Computed values

Formula, Space group, Functional, λep (r2SCAN)
Ga5Pt3Sm2, "Ibam, orthorhombic", linear response in r²SCAN, 0.61